Calculated properties

Sr4MgSe5 (space group I4/mmm) was studied in DFT-r2SCAN, where its E_f equals -2.12 eV per atom.
Zr2NiPt (space group Pmc21) was studied in DFT-PBEsol, where its E_f equals -0.77 eV per atom.
LiTiPb2O6 (space group R3) was studied in BLYP (remark: doubtful: it includes the strain energy of another functional's geometry), where its E_f equals -1.73 eV per atom.
Within AM05, CuCdGaS3 (space group Cc) (P1 order with 71% unlike pairs) (remark: doubtful: it includes the strain energy of another functional's geometry) is found to have an E_f of -0.55 eV per atom.
Ru3Cu4Co (space group Amm2) was studied in SevenNet-l3i5 (machine-learned potential), where its E_f equals 0.25 eV per atom.
CsLaCdS3 (space group Cmcm) was studied in DFT-PBEsol, where its E_f equals -1.49 eV per atom.
Pt3Al5 (space group Cmmm) was studied in DFT-HSE06 (remark: doubtful: it includes the strain energy of another functional's geometry), where its E_f equals -0.87 eV per atom.
Hf4FeCuP2 (space group Pm) was studied in DFT-HSE06 (remark: doubtful: it includes the strain energy of another functional's geometry), where its E_f equals -0.71 eV per atom.